adsorbate-free α-Al2O3(1-102), etch step Cl2(g) → Cl (on 1 Al) + Cl (on 1 O) (Cl2 breaking its Cl-Cl bond), 1.22 nm² slab model
functional: HSE06-D3(BJ)//r2SCAN+rVV10
remark: not checked against measurements; a lower path may exist
intrinsic activation barrier (referenced to the adsorbed reactants): 0.66 eV
relative TS energy (separated reactants = 0): -0.03 eV
ΔE‡_rev: 0.53 eV

otherwise H-covered 4H-SiC(11-20), reaction SiH2(g) + CH3* → CH2(SiH3)* (insertion in a surface bond) at a surface Si atom, a neighbouring C bears H, 1.07 nm² cell
functional: RPBE//r2SCAN+rVV10
remark: not checked against measurements
transition-state energy above the adsorbed reactants: 0.69 eV
relative energy of the TS (separated reactants = 0): 0.65 eV
ΔE‡_rev: 2.75 eV